Co₃Mn₃Nb₂O₁₆ in P1 by r2SCAN+U => hole mass (at 16° from a) 5.5 m_e, hole mass (at 6° from the normal to the ac plane) 5.8 m_e, hole mass (at 17° from the normal to the ab plane) 9.8 m_e
(NH₄)₂C₄N₁₂ in C2/m by r2SCAN+rVV10 => hole mass (along b) 21 m_e, hole mass (at 3° from [10−1]) 21 m_e
LaNaSSe in R3m by r2SCAN+rVV10 => hole mass (in the ab plane) 2.2 m_e, hole mass (along c) 1.2 m_e
Cl₆LiNaU in P-31c by r2SCAN+U => hole mass (in the ab plane) 14 m_e
C₁₄H₁₆N₂S in P-1 by r2SCAN+rVV10 => hole mass (at 14° from b) 3.3 m_e, hole mass (at 16° from a) 6.5 m_e
Br₈Hg₂KPd in P-1 by r2SCAN+rVV10 => hole mass (at 5° from [011]) 2.6 m_e, hole mass (at 9° from [110]) 8.0 m_e, hole mass (at 18° from [1−11]) 20 m_e
NaCuSe2 in Pnnm by r2SCAN => hole mass (along a) 1.4 m_e, hole mass (along b) 1.8 m_e, hole mass (along c) 1.9 m_e
CsF₆IrNi in Imma by r2SCAN+U => hole mass (along b) 2.1 m_e
C17H16N4 in Pc by r2SCAN+rVV10 => hole mass (along c) 4.4 m_e, hole mass (along b) 24 m_e, hole mass (normal to the bc plane) 26 m_e
CaMnO₃ in Cmcm by r2SCAN+U => hole mass (along a) 1.7 m_e, hole mass (along c) 2.2 m_e
CoF₄Zn in C2/c by r2SCAN+U => hole mass (at 11° from c) 14 m_e, hole mass (along b) 15 m_e, hole mass (at 11° from the normal to the bc plane) 21 m_e
Cs₃HI₂ in P-3m1 by r2SCAN+rVV10 => hole mass (in the ab plane) 14 m_e
PmCuOS in P4/nmm by r2SCAN => hole mass (in the ab plane) 0.94 m_e, hole mass (along c) 4.8 m_e
MgTc2O8 in P-3m1 by r2SCAN+rVV10 => hole mass (in the ab plane) 5.5 m_e, hole mass (along c) 5.7 m_e
Ca₂GaO₅Rh in Cmc2₁ by r2SCAN => hole mass (along a) 4.3 m_e, hole mass (along c) 6.4 m_e, hole mass (along b) 8.8 m_e
CaFe2O4-type Al₂MgO₄ by r2SCAN => hole mass (along a) 1.9 m_e, hole mass (along b) 4.0 m_e, hole mass (along c) 12 m_e
Ag₂Cl₅Na in Cmcm by r2SCAN+rVV10 => hole mass (along c) 1.2 m_e, hole mass (along b) 1.9 m_e, hole mass (along a) 2.9 m_e
MnMoO₈Pa₂ in I-4m2 by r2SCAN+U => hole mass (in the ab plane) 1.0 m_e, hole mass (along c) 6.2 m_e
La4Ti3O12 in R-3 by r2SCAN => hole mass (in the ab plane) 4.4 m_e, hole mass (along c) 1.4 m_e
Sr2Fe(PO4)3 in C2/c by r2SCAN+U => hole mass (at 5° from c) 3.0 m_e, hole mass (along b) 11 m_e, hole mass (at 5° from the normal to the bc plane) 12 m_e
double perovskite O₆ScSr₂Ta in P2₁/c by r2SCAN => hole mass (at 3° from a) 3.3 m_e, hole mass (at 3° from the normal to the ab plane) 3.7 m_e, hole mass (along b) 3.8 m_e
Br₉Cs₃Na₂Pu in P-3m1 by r2SCAN+rVV10 => hole mass (in the ab plane) 1.9 m_e
GaLiO₄V in C2/m by r2SCAN+U => hole mass (along c) 1.6 m_e, hole mass (along b) 4.7 m_e, hole mass (normal to the bc plane) 19 m_e
TlMoCl6 in R-3m by r2SCAN+U+rVV10 => hole mass (in the ab plane) 1.9 m_e, hole mass (along c) 1.0 m_e
Br₃Cl₄Cs₃Sn₂ in Immm by r2SCAN+rVV10 => hole mass (along b) 0.096 m_e, hole mass (along a) 0.14 m_e
Co₃NiO₈ in C2/m by r2SCAN+U => hole mass (at 6° from the normal to the bc plane) 3.9 m_e, hole mass (along b) 8.5 m_e, hole mass (at 6° from c) 10 m_e
BrFrI₂Pb in P4/mmm by r2SCAN+rVV10 => hole mass (in the ab plane) 0.15 m_e, hole mass (along c) 0.20 m_e
AgIO₃ in Pbca by r2SCAN+rVV10 => hole mass (along a) 3.4 m_e, hole mass (along b) 5.0 m_e, hole mass (along c) 10 m_e
C₆H₁₅ClN₂O in P2₁ by r2SCAN+rVV10 => hole mass (along b) 7.3 m_e
Br₂CoCs₂F₂ in C2/m by r2SCAN+U+rVV10 => hole mass (along b) 8.4 m_e, hole mass (at 11° from c) 8.9 m_e, hole mass (at 11° from the normal to the bc plane) 22 m_e
CaMoO₄ in C2/m by r2SCAN => hole mass (along b) 12 m_e, hole mass (at 6° from a) 25 m_e
Ba₂O₆PrW in C2/m by r2SCAN+U => hole mass (at 7° from c) 2.1 m_e, hole mass (along b) 2.3 m_e, hole mass (at 7° from the normal to the bc plane) 15 m_e